Calculated properties

InGaNSb (R3m) by MACE-MPA-0 (machine-learned potential) -> atomic volume 22 Å³/atom